With hybrid DFT (HSE06), we obtain for an oxygen divacancy in o-hafnium oxide (space group Pca2_1, No. 29) (charge -1, spin 1/2, on the O site with 4 Hf at a mean 2.18 Å and the O site with 4 Hf at a mean 2.18 Å, about C1 symmetry, nucleus: Hf with 5 O at 2.04 to 2.26 Å, 3.26 Å from the atom with the most spin) (remark: hardly checked against measurements for such a metal; this charge is never the stable one; the electron may be partly the host's own; the orbital term is left out, and may be large; the isotropic part lacks core polarization) a principal ¹⁷⁷Hf hyperfine value (smallest in size) of 74.6 MHz, a principal ¹⁷⁷Hf hyperfine value (middle in size) of 76.6 MHz and a principal ¹⁷⁷Hf hyperfine value (largest in size) of 94.0 MHz.